When the (102) surface of SrNiC2 (space group Amm2) (ending in Ni over Sr and, on the other side, ending in 2 C over Sr) is calculated with r2SCAN, the average surface energy is 0.94 J/m² and the isotropic part of the mean tensile surface stress is -1.0 N/m. We ran r2SCAN on the (01-12) surface of Ba4PtO6 (space group R-3c) (ending in half a plane of Ba over O) (remark: The ionisation energy lies outside the usual range, so it may be wrong) and found that its average surface energy is 0.88 J/m² and its isotropic part of the mean tensile surface stress is 0.9 N/m. When the (001) surface of Zr4Co3Rh (space group Pm) (ending in Rh over Zr and, on the other side, ending in Co over Zr) is calculated with r2SCAN, the average surface energy is 1.90 J/m² and the isotropic part of the mean tensile surface stress is 2.0 N/m. We ran r2SCAN on the (100) surface of RuAs (space group Pnma) (ending in 2 Ru over As and, on the other side, ending in As over As) and found that its average surface energy is 2.05 J/m² and its isotropic part of the mean tensile surface stress is 2.0 N/m. When the (1 0 1) surface of tetragonal V2O(PO4) (half a layer of V termination above O) is calculated with r2SCAN, the average surface energy is 1.77 J/m² and the isotropic part of the mean tensile surface stress is -0.5 N/m. When a C14H14Cl2N4Pb(0 0 1) slab (space group P2/c, no. 13) (Cl (out of CCl) termination above H, Pb, C, NH, CCl and H and, on the other side, H termination above C, NH, C (out of CCl), 2 H, CH, C, H, C, H, CN, C, C, CN, H, C, H, C, CH, 2 H, CCl, NH, C, H, Pb, H, C, NH, CCl and 2 H) is calculated with r2SCAN+rVV10, the average surface energy is 0.16 J/m² and the isotropic part of the mean tensile surface stress is 0.1 N/m. When an o-phosphorus pentoxide(0 2 1) slab (2 O (out of PO3) termination above P, PO3 and O and, on the other side, O termination above O, O, PO (out of PO3) and P) is calculated with r2SCAN, the average surface energy is 0.60 J/m² and the isotropic part of the mean tensile surface stress is 0.2 N/m. We ran r2SCAN on an ErPdSn(0001) slab (space group P-62m, no. 189) (Pd2Sn3 termination above Er3Pd and, on the other side, Er3Pd termination above Pd2Sn3) and found that its average surface energy is 1.45 J/m² and its isotropic part of the mean tensile surface stress is 0.6 N/m. When a HoCu4Cd(1 0 0) slab (space group F-43m, no. 216) (Ho termination above 2 Cu and, on the other side, 2 Cu termination above Cd) is calculated with r2SCAN, the average surface energy is 1.60 J/m² and the isotropic part of the mean tensile surface stress is 1.6 N/m. When the (101) surface of HfVGe (space group I4/mmm) (ending in Ge over V and, on the other side, ending in Hf over V) is calculated with r2SCAN, the average surface energy is 2.62 J/m² and the isotropic part of the mean tensile surface stress is 2.3 N/m. When a Ta3Ni2Si(1 1 0) slab (space group Fd-3m, no. 227) (half a layer of Ni termination above 2 Ta and, on the other side, half a layer of Ni termination above Ta2Ni2Si) is calculated with r2SCAN, the average surface energy is 2.86 J/m² and the isotropic part of the mean tensile surface stress is 2.5 N/m. When a TiW5(0 1 0) slab (space group Cmmm, no. 65) (2 W termination above 2 W and, on the other side, TiW termination above 2 W) is calculated with r2SCAN, the average surface energy is 3.85 J/m² and the isotropic part of the mean tensile surface stress is 2.6 N/m.